| compound | symmetry | method | wavelength of the dip in R(λ) [nm] | reflectivity at the dip [%] |
|---|---|---|---|---|
| Ru4TaHf5 | P4/mmm | r2SCAN meta-GGA | 430 | 45 |